crystal & symmetry & case & method & onsite force constant Φ$_{ii}$ of the silicon atom along any direction [eV/Å²] \\
\hline
zinc blende ZnSe & F$\bar{4}$3m & silicon substituting for zinc, charge +2 & HSE06 & 14.0 \\